Simulation summary

formula; symmetry; theory; cell volume per atom [Å3/atom]
EuZn2Sb2; P-3m1; r2SCAN; 26.4
terbium oxysulfide; P-3m1; r2SCAN+rVV10; 16.5